DFT results

NH2 adsorbed on Mo(321) precovered with 2.4 (Cp) per nm², 1.67 nm² cell
functional: r2SCAN+rVV10//rev-vdW-DF2
remark: the same calculation in rev-vdW-DF2 missed its lab check on clean surfaces; the layer rearranges into a lower form than its reference; the clean surface's cell may differ in width
change in adsorbate binding energy from the clean surface (positive = weakened, negative = strengthened): 0.33 eV

P21/c monoclinic phase of ZrO2 with Al dopants on 6.25% of cation sites and Ta co-dopants on 6.25%, Zr28Al2Ta2O64 SQS supercell, one configuration, matched to the polar phase's (001) plane at -2% biaxial strain, own lowest-energy orientation
functional: DFT (PBEsol)
remark: not checked against measurements
relative energy with respect to the ferroelectric Pca2_1 film: -45.8 meV per formula unit

PbS (space group Fm-3m), (111) surface, 17.3 Å slab, with a stepped cut in a cell of 8.45 × 8.45 Å at 60°
functional: DFT (r2SCAN)
remark: may depend on the slab's thickness; on a k-mesh that may miss the band edges
calculated slab bandgap with surface states: 1.07 eV

single interstitial W atom in a-GeSe, total charge +6, E_F halfway between the band edges, sample mean over cells with the metal at each cell's lowest-energy site
functional: DD-PBE0 on r2SCAN geometries
remark: not checked against measurements; a learned potential made the glass; an electronic state is unsure
solution energy referenced to the isolated W atom: -3.99 eV

(-111) surface of monoclinic HfO2, hydroxylated with 2.3 terminal and 2.3 bridging OH groups per nm², after exchange of OH for F at 3.1 per nm², recoil ejection of HfF from the surface, 22.6 eV recoil of HfF as a whole along the outward surface normal, 5 Hf-O and 1 Hf-F bonds to the surface, Hf 1.85 Å below the highest atom, 1.31 nm² cell, 0 K, single trajectory, departing fragment = kicked atoms plus any ligands still attached, minus any atoms that broke away
functional: r2SCAN molecular dynamics
remark: may be off, as the trajectory didn't conserve energy well
rise of the departing fragment at 113.8 fs: 3.52 Å
rise of the departing fragment at 148.3 fs: 4.01 Å
rise of the departing fragment at 179.8 fs: 4.52 Å
rise of the departing fragment at 214.3 fs: 5.00 Å
rise of the departing fragment at 256.3 fs: 5.51 Å

Mg-on-Ga substitution close to the Al2O3/Al0.25Ga0.75N(0001) heterointerface, 3.5 Å deep in Al0.25Ga0.75N, interface 1, Ga-face (0001) Al0.25Ga0.75N/Al2O3
functional: HISS
remark: one site in one model; shallow levels aren't counted
charge state with minimum formation energy at the Al0.25Ga0.75N VBM: 1 e
favored charge state under n-type-limit conditions, E_F = E_C of Al0.25Ga0.75N: -1 e

monoclinic ZrO2 (space group P21/c), Ga on Zr's site next to N on O's site, charge -1, spin 1/2, on the O site with 3 Zr at a mean 2.09 Å, about C1 symmetry, nucleus: N with 1 Ga at 1.98 Å and 2 Zr at 2.20 to 2.21 Å, part of the defect and with the most spin
functional: r2SCAN on HSE06 geometries
remark: this charge is never the stable one
¹⁴N nuclear quadrupole coupling constant: 5.67 MHz
spin density integrated over the atom's Voronoi cell: 0.880 electrons

α-quartz SiO2(10-10) with 7.6 vicinal silanols per nm², after replacing 5.3 OH per nm² by Cl, removal of one surface atom as SiCl4(g), 1.31 nm² cell
functional: rev-vdW-DF2//r2SCAN+rVV10
remark: not checked against measurements; an upper bound
ΔE_removal at the most favorable site found, with any ligands drawn from the surface: 6.68 eV

H-covered Si(110) with one adatom bound to each topmost Si, etch step (*Si)(*SiH)2Si• + CHF3(g) → (*Si)(*SiH)2SiF + CHF2(g) (the dangling bond taking F from CHF3), 1.25 nm² surface cell
functional: r2SCAN+rVV10
remark: its k-points omit Γ, so the gap may be too wide
position of the slab's lowest empty electronic level after the step and loss of any gaseous product (vacuum level set to zero): -3.37 eV

AlH(iPr-amd) adsorbed on Al/Cu-terminated θ-CuAl2(101), iPr-amd: N,N'-diisopropylacetamidinate
functional: rev-vdW-DF2
shortest Al–Cu bond length between adsorbate and surface: 2.44 Å
d_min(Al_ads-Al_surf): 2.87 Å
shortest H–Al bond length between adsorbate and surface: 1.78 Å
Al–C bond distance in the adsorbate: 2.36 Å
longest C-C bond length in the adsorbate: 1.53 Å
longest aluminum-nitrogen bond length in the adsorbate: 1.94 Å

amorphous InGaZnO4 with 6.9 OH per nm², band of the In-O stretch of OH bonded to Al and In (mixed with the bend of OH bonded to Al and In; the higher in wavenumber of 2 such; one mode per cell) at the reacting site before the step O-H* + O-AlMe2* → (O)2AlMe* + CH4 (earlier: AlMe3 monomer binds at O-H and loses Me as CH4), 1.2 nm² cell
functional: r2SCAN+rVV10
remark: one small patch, and a learned potential made the glass
⟨d⟩ of the stretching bonds: 2.182 Å

oxidation of Ge(OH)3-SiH3 (cluster model of SiGe) at the Ge-Si bond by CH₃CO₃H in the presence of HF in water, +3 explicit H2O, [preassociated etchant] = 1 M, stepwise oxidation
functional: LC-ωPBE-D3(BJ)/SMD//B3LYP-D4
remark: this method missed its lab check; in ωB97M-V/SMD it lies below a neighboring minimum, so is no barrier from that side
G_rel of the 3rd TS (H transfer, T = 25 °C, zero at separated reactants): 45.2 kJ mol⁻¹
G(TS6) − G(separated reactants), H transfer, 25 °C: 13.0 kJ mol⁻¹

interstitial H near the Al2SiO5/GaN(0001) interface, interface 2: Al2SiO5 on the (000-1) N-terminated face of GaN, site 0.3 Å into the GaN, bonded to 1 N at q = +1, to 1 Si at q = -1
functional: HISS
remark: one site in one model; shallow levels aren't counted
charge state with minimum formation energy at the GaN VBM: 1 e
favored charge state under n-type-limit conditions, E_F = E_C of GaN: -1 e

indium zinc oxide (amorphous, 1 In per 5 Zn), O atom (of those within 4 Å) whose 1s level changes most at an O vacancy (charge +2)
functional: r2SCAN ΔSCF
remark: not checked against measurements; a learned potential made the glass; some sites aren't minima in HSE06; some sites include a lasting rearrangement of the glass
dispersion (1 s.d.) of oxygen 1s core-level shifts among 25 sites: 0.39 eV

amorphous Ga2O3, Ga atom (with a share of the trapped electrons; neighbours O at 1.92, 1.97 and 2.11 Å; nearest metal Ga at 2.85 Å; 3.16 Å from the defect) at interstitial H (charge -1; as a hydroxyl; nearest metals Ga at 2.5 Å, Ga at 2.5 Å, Ga at 2.7 Å, Ga at 3.2 Å and Ga at 3.2 Å)
functional: HSE06 on r2SCAN geometries
remark: such values missed their lab check; a learned potential made the glass; metals trap two of the electrons
C_Q (e²qQ/h) of ⁷¹Ga: -33.8 MHz
asymmetry parameter of the nuclear quadrupole interaction: 0.60

amorphous In-Ga-Zn-O (In:Ga:Zn = 2:1:3), O atom (neighbours Zn at 1.98 Å (which has 4 O), Zn at 2.00 Å (5 O), Zn at 2.08 Å (4 O), In at 2.18 Å (5 O); 2.71 Å from the defect) at an O vacancy (charge +2; the missing O was bonded to 2 In and 1 Zn; nearest metals Zn at 2.3 Å, In at 2.3 Å, In at 2.8 Å, In at 3.1 Å and In at 3.2 Å), 1 eV broadening, energies calibrated against the measured ZnO peak
functional: r2SCAN with half a core hole
remark: not checked against measurements; a learned potential made the glass
cross section at the 1st of 4 maxima in the O K-edge NEXAFS spectrum: 1.05 Mb
oxygen K-edge photoabsorption cross section at peak 2 of 4: 1.04 Mb
photoabsorption cross-section σ at the 3rd of 4 O K-edge peaks: 0.74 Mb
σ_peak (O K-edge, peak 4 of 4): 0.57 Mb

dissociation of adsorbed Al(C2H5)3 into adsorbed Al(C2H5)2 and C2H5 on the Al/Sc-terminated Al3Sc(111) surface bearing 2.5 cyclopentadienyl (Cp) per nm², surface cell area 2.03 nm²
functional: rev-vdW-DF2
remark: this method missed its lab check on clean surfaces' barriers; the clean surface's cell may differ in width
difference in gas-referenced transition-state energy between the covered and clean surfaces (covered − clean): 0.52 eV

TiSi (space group Pnma), Br trapped at a vacancy of Ti, Br next to 4 Si and 4 Ti, host Si displaced off the lattice sites, including the vacancy's formation, Br taken from Br2 gas, removed Ti referred to the pure element
functional: DFT (r2SCAN)
remark: not checked against measurements
energy of solution ΔE_sol (ZPE not included): 5.28 eV
E_sol (with ZPE): 5.31 eV

homogeneous gas-phase protolytic reaction between B(CH3)(OCH3)2 and CH3OH producing B(OCH3)3 and CH4
functional: transition-state theory with Eckart tunneling on r2SCAN-D4//ωB97X-D3(BJ)
remark: the same calculation in ωB97M-V missed its lab check on rates
log10 of the high-pressure-limit rate constant (cm³ molecule⁻¹ s⁻¹) at 100 °C: -31.5
log10 of the high-pressure-limit rate constant (cm³ molecule⁻¹ s⁻¹) at 200 °C: -28.1
log10 of the high-pressure-limit rate constant (cm³ molecule⁻¹ s⁻¹) at 300 °C: -25.8
log10 of the high-pressure-limit rate constant (cm³ molecule⁻¹ s⁻¹) at 400 °C: -24.1

hexagonal vanadium(III) nitride (VN) (space group No. 187), Au diffusion via vacancies, N-site substitutional–vacancy pair, vacancy also on the N site
functional: DFT (r2SCAN)
remark: not checked against measurements; an upper bound; activation energies built on it missed their lab check
activation energy for migration within the (001) plane: 3.79 eV
upper bound on the migration barrier for three-dimensional diffusion: 3.83 eV
highest transition-state energy among the impurity hops, referenced to the ground-state impurity–vacancy complex: 1.65 eV

Ta(NtBu)(NEt2)3 adsorbed on hydroxylated rutile SnO2(110), with 4.7 terminal OH and 4.7 bridging OH per nm², not dissociated, surface concentration 0.58E14 cm-2
functional: r2SCAN+rVV10
remark: not checked against measurements; the gap nearly closes, so it's sensitive to the cell and method; depends on the slab's thickness; at best metastable, as a reacted form is lower in r2SCAN+rVV10
electronic adsorption energy ΔE_ads, exothermic negative: -1.17 eV

Ga diffusion in bulk fcc Ir
functional: DFT (PBEsol)
remark: the same calculation in r2SCAN missed its lab check
energy of substitutional Ga above the most favourable Ga configuration there: 0.00 eV
energy of substitutional Ga paired with an Ir-site vacancy, relative to the lowest-energy Ga state there: 1.75 eV

reaction Ru(PhEt)(chd)* → Ru(PhEt)* + chd* on Ru(0001) precovered with 7.5 O per nm², 1.59 nm² cell, PhEt: ethylbenzene, chd: 1,3-cyclohexadiene
functional: harmonic transition-state theory on rev-vdW-DF2
remark: this method missed its lab check on clean surfaces' barriers; the path may rise further; any barrier to entering the layer is left out; only an estimate, as no saddle converged; may be too fast, as any rise to the separated fragments isn't counted
log₁₀ of the reaction probability per gas-surface collision at 300 °C, without blocking by the layer: -4.3

elementary reaction Al(CH3)2(ads) + ZrI4(ads) → Al(CH3)2I(ads) + ZrI3(ads) on the Al-terminated (110) surface of ZrAl3 (D0_23)
functional: r2SCAN+rVV10//rev-vdW-DF2
remark: the same calculation in rev-vdW-DF2 missed its lab check; close to its periodic image, so may depend on the cell's size; only an estimate, as no saddle converged
activation barrier with respect to the separately adsorbed reactants: 0.60 eV